Simulation summary

| Compound | System | Method | Remark | Equilibrium defect charge state across the full band gap of In₀.₅Ga₀.₅As [e] |
|---|---|---|---|---|
| Ga dangling bond (backed by three As) with added F near the interface of Al2O3 on In0.5Ga0.5As(110) | depth 0.8 Å in In₀.₅Ga₀.₅As, interface 2 = lower (110) In₀.₅Ga₀.₅As face meeting Al₂O₃ | HSE06 | one site in one model; shallow levels aren't counted; a lower structure may be missing; a nearby site is lower; a lower state of another sort isn't counted | 0.00 |